PBE0-D3(BJ)/SMD//B3LYP-D4 gives the aqueous cleavage of the Hf-O bond of Hf(OH)3-OHf(OH)3 (a cluster model of HfO2) by OH⁻ (no further explicit waters, etchant at 1 mol/L, hydrolysis) (remark: this method missed its lab check; the metal has fewer neighbors than in many solids, so may react far more easily than its film; the metal may hold too few waters; with so few waters the separated reactants lie too high, so the etchant seems too reactive; ωB97M-V's barriers on metals are below measured ones; forms with a further bridge, which can be much lower, were left out) a Gibbs free energy barrier at 25 °C (largest rise from the reactants or any preceding minimum) of 88.5 kJ mol⁻¹ and a log10 of the pseudo-first-order Eyring rate constant per bond in s⁻¹ at 25 °C and 1 mol/L etchant of -2.7.
LC-ωPBE-D3(BJ)/SMD//B3LYP-D4 gives Si–O bond cleavage by H₃PO₄ in the low-k organosilicate cluster model Si(OSiH₃)₂(CH₃)-OSiH₃ in aqueous solution (3 further explicit waters, etchant at 1 mol/L, associative path) (remark: this method missed its lab check) a Gibbs free energy barrier at 25 °C (largest rise from the reactants or any preceding minimum) of 86.3 kJ mol⁻¹ and a log10 of the pseudo-first-order Eyring rate constant per bond in s⁻¹ at 25 °C and 1 mol/L etchant of -2.3.
ωB97M-V/SMD//B3LYP-D4 predicts that the aqueous reaction Si(NH₂)₃-NHSiH₃ + HF₂⁻ (Si–N scission, SiN_x cluster model) (3 further explicit waters, etchant at 1 mol/L, an alternative to the lowest path found, associative path) (remark: this method missed its lab check; ωB97M-V's Si-N barriers are far below those from measured etch rates) has a Gibbs free energy barrier at 25 °C (largest rise from the reactants or any preceding minimum) of 75.0 kJ mol⁻¹.
DLPNO-CCSD(T)/CBS//B3LYP-D4 plus ωB97M-V/SMD solvation gives Ga(OH)₂(H₂O)–PH₂ + H2O (aqueous Ga–P cleavage, GaP cluster model) (3 further explicit waters, in pure water, hydrolysis) (remark: this method missed its lab check; the metal has fewer neighbors than in many solids, so may react far more easily than its film; the metal may hold too few waters; ωB97M-V's barriers on metals are below measured ones) a Gibbs free energy barrier at 25 °C (largest rise from the reactants or any preceding minimum) of 73.0 kJ mol⁻¹ and a per-bond log10 TST rate (rate in s⁻¹) in water alone at T = 25 °C of 0.0.
DLPNO-CCSD(T)/CBS//B3LYP-D4 plus ωB97M-V/SMD solvation gives the aqueous cleavage of the Si-N bond of Si(OH)3-NH2 (a cluster model of silicon nitride) by F⁻ with NH4⁺ (3 further explicit waters, etchant at 1 mol/L, its parts already together, associative path) (remark: this method missed its lab check; ωB97M-V's Si-N barriers are far below those from measured etch rates) a Gibbs free energy barrier at 25 °C (largest rise from the reactants or any preceding minimum) of 46.0 kJ mol⁻¹ and a log10 of the pseudo-first-order Eyring rate constant per bond in s⁻¹ at 25 °C and 1 mol/L preassociated etchant of 4.7.
r2SCAN-D4/SMD//B3LYP-D4 predicts that the aqueous oxidation of the Ge-Si bond of GeH-Si at a corner of a ten-atom cage cut from silicon and capped with H, as on a (111) face, with Si elsewhere (a cluster model of SiGe) by H2O2 (3 further explicit waters, etchant at 1 mol/L, an alternative to the lowest path found, one-step oxidation) (remark: this method missed its lab check; ωB97M-V's barriers for Ge and SiGe are far above those from measured etch rates) has a Gibbs free energy barrier at 25 °C (largest rise from the reactants or any preceding minimum) of 91.1 kJ mol⁻¹.
r2SCAN-D4/SMD//B3LYP-D4 gives the aqueous cleavage of the Ge-Ge bond of Ge(GeH3)(OH)2-GeH3 (a cluster model of germanium) by water (helped by HF) (3 further explicit waters, etchant at 1 mol/L, direct path with no adduct) (remark: this method missed its lab check; ωB97M-V's barriers for Ge and SiGe are far above those from measured etch rates) a Gibbs free energy barrier at 25 °C (largest rise from the reactants or any preceding minimum) of 129.9 kJ mol⁻¹ and a log10 of the pseudo-first-order Eyring rate constant per bond in s⁻¹ at 25 °C and 1 mol/L etchant of -10.0.
PBE0-D3(BJ)/SMD//B3LYP-D4 gives HF-induced Si–C bond rupture in Si(OH)₃-CH₂SiH₃ (a molecular model of SiC or SiCO) in aqueous media (3 further explicit waters, etchant at 1 mol/L, dissociative path) (remark: this method missed its lab check) a Gibbs free energy barrier at 25 °C (largest rise from the reactants or any preceding minimum) of 148.8 kJ mol⁻¹ and a log10 of the pseudo-first-order Eyring rate constant per bond in s⁻¹ at 25 °C and 1 mol/L etchant of -13.3.
PBE0-D3(BJ)/SMD//B3LYP-D4 gives cleavage of the Si–C bond in SiF₃-CH₃, a molecular model of low-k organosilicate glass, by the F⁻ ion in water (4 further explicit waters, etchant at 1 mol/L, an alternative to the lowest path found, associative path) (remark: this method missed its lab check; a structure keeps a stray imaginary mode) a Gibbs free energy barrier at 25 °C (largest rise from the reactants or any preceding minimum) of 134.3 kJ mol⁻¹.
DLPNO-CCSD(T)/CBS//B3LYP-D4 plus ωB97M-V/SMD solvation predicts that the aqueous cleavage of the Si-C bond of Si(OH)3-C2H5 (a cluster model of a low-k film, as made or after a plasma) by water (3 further explicit waters, in pure water, dissociative path) (remark: this method missed its lab check) has a Gibbs free energy barrier at 25 °C (largest rise from the reactants or any preceding minimum) of 217.8 kJ mol⁻¹ and a per-bond log10 TST rate (rate in s⁻¹) in water alone at T = 25 °C of -25.4.
LC-ωPBE-D3(BJ)/SMD//B3LYP-D4 gives the cleavage of the Si–O bond by HF in water for the Si(OH)F₂-OSiH₃ cluster model of SiO₂ (3 further explicit waters, etchant at 1 mol/L, an alternative to the lowest path found, associative path) (remark: this method missed its lab check) a Gibbs free energy barrier at 25 °C (largest rise from the reactants or any preceding minimum) of 39.7 kJ mol⁻¹.
r2SCAN-D4/SMD//B3LYP-D4 gives breaking of the Ge–Si bond in the SiGe model compound GeH₂(SiH₃)-SiH₃ by HF combined with ethanoic acid under aqueous conditions (3 further explicit waters, etchant at 1 mol/L, its parts already together, direct path with no adduct) (remark: this method missed its lab check; ωB97M-V's barriers for Ge and SiGe are far above those from measured etch rates) a Gibbs free energy barrier at 25 °C (largest rise from the reactants or any preceding minimum) of 161.4 kJ mol⁻¹ and a log10 of the pseudo-first-order Eyring rate constant per bond in s⁻¹ at 25 °C and 1 mol/L preassociated etchant of -15.5.
r2SCAN-D4/SMD//B3LYP-D4 gives Zr-N bond breaking by aqueous HCl etchant on surface-oxidized Zr nitride (surface cluster model Zr(OH)₃-NHZr(OH)₃) (3 further explicit waters, etchant at 1 mol/L, its parts already together, a path on which the metal first binds the new group) (remark: this method missed its lab check; rough, as its top isn't a saddle; the metal has fewer neighbors than in many solids, so may react far more easily than its film; the metal may hold too few waters; ωB97M-V's barriers on metals are below measured ones; forms with a further bridge, which can be much lower, were left out) a Gibbs free energy barrier at 25 °C (largest rise from the reactants or any preceding minimum) of 60.1 kJ mol⁻¹ and a log10 of the pseudo-first-order Eyring rate constant per bond in s⁻¹ at 25 °C and 1 mol/L preassociated etchant of 2.3.
ωB97M-V/SMD//B3LYP-D4 predicts that hydrolysis of the Ge–O bond of Ge(OH)₃-OSi(OH)₃ (a cluster model of SiGe oxide) in aqueous solution (3 further explicit waters, in pure water, associative path) (remark: this method missed its lab check) has a Gibbs free energy barrier at 25 °C (largest rise from the reactants or any preceding minimum) of 50.1 kJ mol⁻¹ and a per-bond log10 TST rate (rate in s⁻¹) in water alone at T = 25 °C of 4.0.
PBE0-D3(BJ)/SMD//B3LYP-D4 predicts that the aqueous cleavage of the B-F bond of [B(OH)3-F]⁻ by water (helped by HF) (3 further explicit waters, etchant at 1 mol/L, a second alternative to the lowest path found, dissociative path) (remark: this method missed its lab check) has a Gibbs free energy barrier at 25 °C (largest rise from the reactants or any preceding minimum) of 37.5 kJ mol⁻¹.
ωB97M-V/C-PCM//B3LYP-D4 gives the Si–Br bond-breaking reaction of SiH₃-Br with HF in water (3 further explicit waters, etchant at 1 mol/L, associative path) (remark: this method missed its lab check) a Gibbs free energy barrier at 25 °C (largest rise from the reactants or any preceding minimum) of 29.7 kJ mol⁻¹ and a log10 of the pseudo-first-order Eyring rate constant per bond in s⁻¹ at 25 °C and 1 mol/L etchant of 7.6.
PBE0-D3(BJ)/SMD//B3LYP-D4 predicts that aqueous-phase acidic hydrolysis of the silicon–nitrogen bond by H₃O⁺ in silicon nitride modeled as the SiF₃-N(SiH₃)₂ cluster (3 further explicit waters, etchant at 1 mol/L, associative path) (remark: this method missed its lab check; ωB97M-V's Si-N barriers are far below those from measured etch rates) has a Gibbs free energy barrier at 25 °C (largest rise from the reactants or any preceding minimum) of 66.2 kJ mol⁻¹ and a log10 of the pseudo-first-order Eyring rate constant per bond in s⁻¹ at 25 °C and 1 mol/L etchant of 1.2.
PBE0-D3(BJ)/SMD//B3LYP-D4 gives the aqueous cleavage of the Si-N bond of Si(NHSiH3)2(OH)-NHSiH3 (a cluster model of silicon nitride) by HF with H3PO4 (3 further explicit waters, etchant at 1 mol/L, its parts already together, an alternative to the lowest path found, associative path) (remark: this method missed its lab check; ωB97M-V's Si-N barriers are far below those from measured etch rates) a Gibbs free energy barrier at 25 °C (largest rise from the reactants or any preceding minimum) of 46.1 kJ mol⁻¹.
r2SCAN-D4/SMD//B3LYP-D4 predicts that the aqueous cleavage of the Si-Si bond of SiH(OSiH3)(SiH3)-SiH3 (a cluster model of silicon's native oxide) by water (3 further explicit waters, in pure water, an alternative to the lowest path found, associative path) (remark: this method missed its lab check) has a Gibbs free energy barrier at 25 °C (largest rise from the reactants or any preceding minimum) of 102.7 kJ mol⁻¹.
r2SCAN-D4/SMD//B3LYP-D4 gives the aqueous cleavage of the Si-O bond of SiF2-O in the ring SiF2O(SiH2O)2 (a cluster model of strained SiO2) by OH⁻ (3 further explicit waters, etchant at 1 mol/L, associative path) (remark: this method missed its lab check) a Gibbs free energy barrier at 25 °C (largest rise from the reactants or any preceding minimum) of 28.6 kJ mol⁻¹ and a log10 of the pseudo-first-order Eyring rate constant per bond in s⁻¹ at 25 °C and 1 mol/L etchant of 7.8.
ωB97M-V/SMD//B3LYP-D4 gives Si–O bond cleavage in Si(OH)₃-OGe(OH)₃ (a cluster model of SiGe oxide) by HF and H₃O⁺ in aqueous solution (3 further explicit waters, etchant at 1 mol/L, its parts already together, associative path) (remark: this method missed its lab check) a Gibbs free energy barrier at 25 °C (largest rise from the reactants or any preceding minimum) of 56.8 kJ mol⁻¹ and a log10 of the pseudo-first-order Eyring rate constant per bond in s⁻¹ at 25 °C and 1 mol/L preassociated etchant of 2.8.
PBE0-D3(BJ)/SMD//B3LYP-D4 gives Ga–Sb bond oxidation in GaCl₂(H₂O)-SbH₂ (GaSb cluster model) by aqueous H₂O₂ (3 further explicit waters, etchant at 1 mol/L, multistep oxidation) (remark: this method missed its lab check; B3LYP-D4 and ωB97M-V disagree, so the saddle may be misplaced; the metal has fewer neighbors than in many solids, so may react far more easily than its film; the metal may hold too few waters; ωB97M-V's barriers on metals are below measured ones) a Gibbs free energy barrier at 25 °C (largest rise from the reactants or any preceding minimum) of 81.6 kJ mol⁻¹ and a log10 of the pseudo-first-order Eyring rate constant per bond in s⁻¹ at 25 °C and 1 mol/L etchant of -1.5.
PBE0-D3(BJ)/SMD//B3LYP-D4 gives Ti(OH)₃–OTi(OH)₃ + H2O (aqueous Ti–O cleavage, TiO₂ cluster model) (3 further explicit waters, in pure water, hydrolysis) (remark: this method missed its lab check; the metal has fewer neighbors than in many solids, so may react far more easily than its film; the metal may hold too few waters; ωB97M-V's barriers on metals are below measured ones; forms with a further bridge, which can be much lower, were left out) a Gibbs free energy barrier at 25 °C (largest rise from the reactants or any preceding minimum) of 47.1 kJ mol⁻¹ and a per-bond log10 TST rate (rate in s⁻¹) in water alone at T = 25 °C of 4.5.
ωB97M-V/C-PCM//B3LYP-D4 predicts that HF-assisted hydrolysis of the Ge–Si bond in the SiGe cluster model Ge(SiH₃)(OH)₂-SiH₃ in aqueous solution (3 further explicit waters, etchant at 1 mol/L, an alternative to the lowest path found, direct path with no adduct) (remark: this method missed its lab check; ωB97M-V's barriers for Ge and SiGe are far above those from measured etch rates) has a Gibbs free energy barrier at 25 °C (largest rise from the reactants or any preceding minimum) of 176.4 kJ mol⁻¹.